DFT results

When Sr<sub>4</sub>BaN<sub>2</sub>Te<sub>2</sub> (No. 12) is calculated with r²SCAN+D3(BJ), the lowest optical phonon at the zone centre (negative if imaginary) is 53.88 cm⁻¹.